Calculations on rhombohedral ClHg₃S₄Sb (R3m, No. 160) with r²SCAN+rVV10 yield a volume of 26.5 Å³ per atom.
Calculations on KBaSb (P63/mmc) with r²SCAN+rVV10 yield a volume of 38.2 Å³ per atom.
Calculations on Pd3ZnIn2 (P4/mmm) with DFT (r2SCAN) yield a volume of 16.3 Å³ per atom.
With DFT (r2SCAN), we obtain for CsW3O9 (P6/mmm) a volume of 13.9 Å³ per atom.